La2Lu4Pd2Ag3 (I4/mmm) / r2SCAN / average volume per atom 23.6 Å3/atom